Task: estimate the an optimally tuned hybrid (PBE-based, with a spin-orbit correction) result for BeZn2P2 [I41/amd].
Answer: calculated excess of the least direct gap over the band gap, by the optimally tuned hybrid 0.00 eV